Computed values

Q: What does r²SCAN give for Sr4YCuFe3O11 [I4mm]?
A: The cell volume per atom is 13.0 Å³/atom.

Task: estimate the r²SCAN result for IrCo2W [Cmcm].
Answer: cell volume per atom 12.6 Å³/atom